DFT results

Q: What does revPBE give for the (111) FeIr3 surface (Pm-3m, No. 221) (8.7 Å film) (remark: doubtful)?
A: The calculated band gap is 0.00 eV.

Task: estimate the DFT (PBE) result for a Mg-for-Ti substitution (MgTi) (site 1 of 3) in TaTi3Si4 (Pmmm, No. 47) (1 in 12).
Answer: DOS within ~0.4 eV of EF 0.578 states/eV per atom

Q: What does DFT-LDA give for a neutral Se antisite on the Bi site (SeBi) in Bi2Te2Se (R-3m, No. 166) (35-atom cell)?
A: The calculated widest gap in the density of states around EF is 0.237 eV and the calculated energy gap between occupied and unoccupied states is 0.000 eV.
In the lab, undoped Bi2Te2Se (R-3m) shows a band gap of 0.3 eV.

Q: What does HSE06@PBE give for a 2D sheet of ordered GaSe0.75S0.25 (Cm, No. 8) (2 layers)?
A: The calculated band gap is 2.49 eV.

Q: What does r2SCAN meta-GGA give for a Ge-for-Al substitution (GeAl) in fluorite-type Al2Cu (6.25% Ge)?
A: The a-axis length is 5.729 Å, the ⟨d⟩ from the doped site to its 4 NNs is 2.475 Å and the lattice volume change on a per-atom basis is -0.202 %.

Task: estimate the RPBE result for a neutral Ga antisite on the Al site (GaAl) (site 2 of 2) in Ga2AlAs3 (Pm, No. 6) (24-atom cell, from the pure elements) (remark: doubtful: it includes the strain energy of another functional's geometry).
Answer: defect formation energy 0.29 eV

Q: What does DFT-LDA give for IrPtSi2 (P21/m, No. 11)?
A: The DOS within ~0.2 eV of EF is 0.133 states/eV per atom.

Task: estimate the PET-OMat-S (machine-learned potential) result for neutral H in an interstitial position (H_{i}) in NiSbTe4 (P2/m, No. 10) (24-atom cell, from the pure elements).
Answer: defect formation energy 0.58 eV

Q: What does DFT-LDA give for Ta2Ti2PN3 (I4/mmm, No. 139)?
A: The cell volume per atom is 11.0 Å³ per atom.

Q: What does DFT (PBE) give for a W-for-vanadium substitution (W_{V}) (8-fold site) in pentavanadium trisilicide (V5Si3) (P63/mcm, No. 193) (1 in 20)?
A: The DOS within ~0.4 eV of EF is 0.964 states/eV per atom, the degree of spin polarisation around EF is 0.35 % and the maximum atom-resolved spin moment is 0.080 μB.

Task: estimate the DFT (PBE) result for the (11-20) surface of CoNiCu (P3m1) (5.0 Å film).
Answer: DOS within ~0.2 eV of EF 1.188 states/eV per atom, degree of spin polarisation around EF -69.97 % and maximum atom-resolved spin moment 1.880 μB

Task: estimate the DFT (PBE) result for a Te-for-Cl substitution (TeCl) in ordered NaBr0.25Cl0.75 (Pm-3m, No. 221) (1 in 12).
Answer: calculated widest gap in the density of states around EF 3.195 eV and calculated energy gap between occupied and unoccupied states 0.000 eV

Task: estimate the rev-vdW-DF2 result for the (001) tetragonal tungsten silicide surface (I4/mmm, No. 139) (7.8 Å film).
Answer: DOS within ~0.2 eV of EF 0.569 states/eV per atom

Task: estimate the AM05 result for the (001) surface of C54 TiSi2 (Fddd) (8.5 Å film).
Answer: DOS within ~0.2 eV of EF 0.739 states/eV per atom

Q: What does PET-OMat-S+D3(BJ) (machine-learned potential) give for Sc2InN3 (I4/mmm, No. 139)?
A: The B0 is 189 GPa.

Task: estimate the DFT (PBE) result for a neutral Mn antisite on the Te site (MnTe) (site 3 of 5) in MnZn4Te5 (Cm, No. 8) (30-atom cell, from the pure elements) (remark: doubtful).
Answer: defect formation energy 4.10 eV